First-principles data

crystal  system  method  remark  result
the aqueous oxidation of the Ge-Si bond of Ge(SiH3)2(OH)-SiH3 (a cluster model of SiGe) by H2O2  3 further explicit waters, etchant at 1 mol/L, multistep oxidation  ωB97M-V/SMD//B3LYP-D4  this method missed its lab check; in ωB97M-V/SMD it lies below a neighboring minimum, so is no barrier from that side  G_rel of the 1st TS (Si–O formation with 2-fold H transfer, 25 °C, separated reactants as reference) 79.6 kJ/mol; G(TS2) − G(separated reactants) for H transfer at 25 °C 76.3 kJ/mol
a Ga dangling bond (backed by three N) near the interface of SiO2 on the polar faces of GaN  0.7 Å into the GaN from interface 1, the Ga face, (0001), of GaN against SiO2, total charge 0, reaction: among the atoms of Ga-F + H2O, a step that breaks Ga-F, Ga-O and Ga-O and forms Ga-O, Ga-O and Ga-F  RPBE + transition-state theory with a kT/h prefactor  one path at one site in one model; a more direct path may be much lower; not checked against measurements  log₁₀ k₊ (k₊ in s⁻¹) at 125 °C 9.6; log₁₀ k₊ (k₊ in s⁻¹) at 400 °C 11.2; log10 of the reverse rate per second at 125 °C -9.7; log10 of the reverse rate per second at 400 °C -0.3
product complex of the gas-phase protolysis Ir(hfac)(CO)2 + CH3OH → Ir(CH3O)(CO)2 + Hhfac  singlet; Hhfac: hexafluoroacetylacetone (enol), hfac: hexafluoroacetylacetonate  ωB97X-D3(BJ)  -  ΔS(298 K, 1 bar) relative to separated reactants -171.0 J/(mol K); Hirshfeld charge of the first reactant fragment 0.06 e
gaseous ZnMe(OMe)  name: methoxo(methyl)zinc  G0W0@ωB97X-D3(BJ)//ωB97X-D3(BJ)  not checked against measurements  IE of occupied level 8, numbered from the top with degenerate levels merged 15.0 eV; IE of occupied level 9, numbered from the top with degenerate levels merged 17.2 eV; IE of occupied level 10, numbered from the top with degenerate levels merged 17.2 eV; IE of occupied level 11, numbered from the top with degenerate levels merged 17.2 eV; IE of occupied level 12, numbered from the top with degenerate levels merged 21.6 eV; IE of occupied level 13, numbered from the top with degenerate levels merged 22.2 eV